We ran DFT (r2SCAN) on Al3NAs2 (I-4m2) (at 4 GPa) (remark: without LO-TO splitting) and found that its top optical phonon is 529 cm⁻¹.